{"formula": "Pt2RhGe4", "sg": "No. 12", "xc": "r²SCAN", "volume [Å³/atom]": 16.8}
{"formula": "HfZr2Ti3Sn3", "sg": "Amm2", "xc": "GGA-PBEsol", "density of states within about 0.4 eV of the Fermi level [states/eV per atom]": 0.738, "energy of mixing from ZrTiSn and HfTiSn in the P-62m structure [meV/atom]": 0.142}
{"formula": "Cu2Ag5(11-20)", "sg": "No. 166", "case": "film 7.0 angstroms in thickness", "xc": "r²SCAN", "mean distance to the nearest neighbour [Å]": 2.651, "distance between the film's outermost nuclei [Å]": 5.772, "shortest distance between two atoms [Å]": 2.379}
{"formula": "Ti5Te4", "sg": "No. 87", "case": "Cl at the Te position, 1 out of 12", "xc": "BEEF-vdW", "remark": "doubtful: it includes the strain energy of another functional's geometry", "substitution energy [eV]": 0.17}
{"formula": "NbZr4N5", "sg": "No. 166", "case": "neutral Nb-on-Zr antisite defect (site 1 of 2), simulation box of 30 atoms", "xc": "HSE", "density of states within about 0.4 eV of the Fermi level [states/eV per atom]": 0.247}
{"formula": "Al8Sc3La", "sg": "No. 8", "case": "neutral Sc vacancy (next to 12 Al and 4 Sc), simulation box of 36 atoms", "xc": "GGA-PBEsol", "density of states within about 0.4 eV of the Fermi level [states/eV per atom]": 0.578}
{"formula": "Ge6S3SeTe2", "sg": "No. 1", "case": "As at the Te position (site 1 of 2), 1 out of 4", "xc": "r²SCAN", "calculated gap between filled and empty levels [eV]": 0.000}
{"formula": "Hf2Au3", "sg": "P4/nmm", "case": "(100) surface, 5.3 Å film", "xc": "HSE", "density of states within about 0.2 eV of the Fermi level [states/eV per atom]": 0.495}
{"formula": "BiBa4I5", "sg": "No. 71", "xc": "DD-RSH-CAM", "calculated widest gap near the Fermi level [eV]": 2.382, "calculated gap between filled and empty levels [eV]": 2.382}
{"formula": "Y4ZnC2Bi", "sg": "P-6m2", "xc": "GGA-PBEsol", "formation energy [eV/atom]": -0.44}
{"formula": "PdTi5(110)", "sg": "No. 123", "case": "film 6.1 angstroms in thickness", "xc": "r²SCAN", "mean distance to the nearest neighbour [Å]": 2.703, "distance between the film's outermost nuclei [Å]": 4.074, "shortest distance between two atoms [Å]": 2.639}
{"formula": "SnAuPdSb", "case": "(11-20) slab, thickness ≈ 8 Å, Pb substituted for the outermost Sn", "xc": "GGA-PBEsol", "density of states within about 0.2 eV of the Fermi level [states/eV per atom]": 0.457}